PBEsol on rescaled r2SCAN geometries gives an added nitrogen atom in amorphous Ru$_{72}$B$_{28}$ (in one cell, at the highest saddle of the easiest endless path, with nearby atoms B 1.57, Ru 2.01, Ru 2.01, Ru 2.02, Ru 2.04, Ru 2.49 Å away, without zero-point energy) (remark: not checked against measurements; an unconverged hop may be higher; for H in metallic glasses such barriers are mostly above the measured ones; a learned potential made the glass) a permeability activation energy E$_Φ$ per atom referenced to N$_2$(g) of 1.53 eV.

r2SCAN-D4//ωB97X-D3(BJ) predicts that Ru(CH$_2$CHCH$_2$)$_2$(cod) + SiH$_4$ → Ru(CH$_2$CHCH$_2$)(SiH$_3$)(cod) + CH$_3$CHCH$_2$ (silylation, gas phase) (cod: 1,5-cyclooctadiene) (remark: not checked against measurements) has a 298 K reaction enthalpy of 15.9 kJ mol⁻¹.

optB88-vdW//rev-vdW-DF2 gives the reaction HfCp(NH)Cl2* + H* → HfCp(NH)Cl* + HCl* on Hf/N-terminated HfN(100) (remark: the same calculation in rev-vdW-DF2 missed its lab check; the surface itself rearranges; freeing the products takes more than this barrier; only an estimate, as no saddle converged; a reactant or product has no intact minimum) an activation energy relative to the separately adsorbed reactants of 2.09 eV.

harmonic transition-state theory on rev-vdW-DF2 predicts that the reaction Rh(CH2CHCHCH2)(Cp)* → Rh(Cp)* + CH2CHCHCH2* on Rh(100) (remark: this method missed its lab check on barriers; it probably has a faster way to split) has a log10 of the site-normalized backward rate constant in s⁻¹ at unit coverages, 300 °C of 3.2 and a log10 of the probability of reaction per surface impingement from the gas at 300 °C of 0.0.